Calculated properties

| crystal | space group | functional | result |
|---|---|---|---|
| AlFe2Ge | Fm-3m | DFT (r2SCAN) | electrons per atom (filled shells, Fe 3d) 7.1; band centre from the Fermi level (filled shells, Fe 3d) -1.56 eV; electrons per atom (filled shells, Al 3p) 2.2; band centre from the Fermi level (filled shells, Al 3p) -4.60 eV; electrons per atom (filled shells, Ge 4s) 1.2; band centre from the Fermi level (filled shells, Ge 4s) -10.04 eV |
| CuMnCaAs2 | I-4m2 | DFT (r2SCAN) | electrons per atom (filled shells, As 4p) 4.4; band centre from the Fermi level (filled shells, As 4p) -3.40 eV |
| La3CoGa5 | P-62m | DFT (r2SCAN) | electrons per atom (filled shells, La 5d) 2.2; band centre from the Fermi level (filled shells, La 5d) -2.08 eV; electrons per atom (filled shells, La 4f) 0.2; band centre from the Fermi level (filled shells, La 4f) -1.31 eV; electrons per atom (filled shells, Co 3d) 7.9; band centre from the Fermi level (filled shells, Co 3d) -1.46 eV |
| BaTeS3 | Pna21 | r2SCAN+rVV10 | electrons per atom (filled shells, Ba 5p) 6.0; band centre from the valence band top (filled shells, Ba 5p) -12.34 eV; electrons per atom (filled shells, Te 5s) 1.8; band centre from the valence band top (filled shells, Te 5s) -11.84 eV; electrons per atom (filled shells, Te 5p) 3.1; electrons per atom (filled shells, S 3p) 4.9 |
| C14H18Br2HgN2 | P-1 | r2SCAN+rVV10 | electrons per atom (filled shells, C 2p) 2.9; band centre from the valence band top (filled shells, C 2p) -4.23 eV; electrons per atom (filled shells, Br 4p) 5.6; band centre from the valence band top (filled shells, Br 4p) -0.77 eV |
| In5Ba | P6/mmm | DFT (r2SCAN) | electrons per atom (filled shells, Ba 5p) 5.9; band centre from the Fermi level (filled shells, Ba 5p) -13.95 eV; electrons per atom (filled shells, In 5s) 1.3; band centre from the Fermi level (filled shells, In 5s) -4.96 eV; electrons per atom (filled shells, In 5p) 2.0; band centre from the Fermi level (filled shells, In 5p) -2.85 eV |
| Al2Rb3H9 | P63/mmc | DFT (r2SCAN) | electrons per atom (filled shells, Rb 4p) 6.0; band centre from the valence band top (filled shells, Rb 4p) -10.22 eV; electrons per atom (filled shells, Al 3p) 2.1; band centre from the valence band top (filled shells, Al 3p) -2.66 eV; electrons per atom (filled shells, H 1s) 1.3; band centre from the valence band top (filled shells, H 1s) -1.91 eV |
| C12H20Cl2PdS2 | P-1 | r2SCAN+rVV10 | electrons per atom (filled shells, Pd 4d) 8.9; band centre from the valence band top (filled shells, Pd 4d) -1.79 eV; electrons per atom (filled shells, C 2p) 3.2; electrons per atom (filled shells, H 1s) 0.7; band centre from the valence band top (filled shells, H 1s) -5.28 eV; electrons per atom (filled shells, S 3p) 3.9 |
| C10H12CdN2O8S2 | P21/c | r2SCAN+rVV10 | electrons per atom (filled shells, C 2p) 2.8; band centre from the valence band top (filled shells, C 2p) -4.39 eV; electrons per atom (filled shells, O 2p) 4.9; band centre from the valence band top (filled shells, O 2p) -2.85 eV; electrons per atom (filled shells, S 3p) 1.5; band centre from the valence band top (filled shells, S 3p) -6.37 eV |
| Ga2MnTi5 | I4/mmm | DFT (r2SCAN) | electrons per atom (filled shells, Ga 4p) 2.6; band centre from the Fermi level (filled shells, Ga 4p) -2.78 eV |
| Pd2NdGe | Pnma | DFT (r2SCAN) | electrons per atom (filled shells, Ge 4p) 3.0; band centre from the Fermi level (filled shells, Ge 4p) -3.32 eV |
| UCeNa2Te4 | P2/m | r2SCAN+rVV10 | electrons per atom (filled shells, Te 5s) 1.7; band centre from the valence band top (filled shells, Te 5s) -11.04 eV; electrons per atom (filled shells, Te 5p) 4.7; band centre from the valence band top (filled shells, Te 5p) -2.64 eV |